Calculated properties

Au3CuSn4 in P2/m, monoclinic, -2% [001] uniaxial strain; DFT (r2SCAN); V/N 22 Å³ per atom